Calculated properties

magnesium rhodium phosphide MgRhP in Pnma, #62 | r²SCAN | atomic volume 14.7 Å³ per atom
thallium indium gallium oxide TlIn2GaO5 in Pnma, #62 | r²SCAN | magnetization M 0.00 Bohr magnetons per atom
Ta4NiMg3Bi2La2Sr4O24 in P-1, #2 | r²SCAN | atomic volume 12.7 Å³ per atom
barium cadmium telluride BaCd2Te3 in Pmn21, #31 | r²SCAN+rVV10 | magnetization M 0.00 Bohr magnetons per atom